Simulation summary

* a-Ga-Zn-O (cation ratio Ga:Zn = 1:5), Zn atom (bonded to 4 O at 1.87 to 2.11 Å), non-defective cell, melt-quench realization 5: DFT-r2SCAN (remark: such values missed their lab check; a learned potential made the glass) ⁶⁷Zn quadrupole coupling constant (C_Q) 24.6 MHz, EFG tensor asymmetry 0.59
* a-Ga-Zn-O (cation ratio Ga:Zn = 1:2), Zn atom (bonded to 4 O; 3.77 Å from the defect) at interstitial H (charge +1; as a hydroxyl; nearest metals Ga at 2.5 Å, Zn at 2.5 Å, Zn at 2.8 Å, Ga at 3.0 Å and Zn at 3.3 Å): DFT-r2SCAN (remark: such values missed their lab check; a learned potential made the glass; includes a lasting rearrangement of the glass) ⁶⁷Zn quadrupole coupling constant (C_Q) 28.4 MHz, EFG tensor asymmetry 0.48
* amorphous In-Ga-Zn oxide (In:Ga:Zn = 1:3:6), Zn atom (bonded to 4 O; 2.50 Å from the defect) at interstitial H (charge +1; as a hydroxyl; nearest metals Zn at 2.3 Å, Zn at 2.4 Å, Zn at 2.5 Å, Zn at 2.6 Å and In at 2.8 Å): HSE06 on r²SCAN geometries (remark: such values missed their lab check; a learned potential made the glass; includes a lasting rearrangement of the glass) ⁶⁷Zn quadrupole coupling constant (C_Q) -22.0 MHz
* a-In-Zn-O (cation ratio In:Zn = 1:2), Zn atom (bonded to 4 O at 1.86 to 2.03 Å), non-defective cell, melt-quench realization 6: DFT-r2SCAN (remark: such values missed their lab check; a learned potential made the glass) ⁶⁷Zn quadrupole coupling constant (C_Q) 29.3 MHz, EFG tensor asymmetry 0.69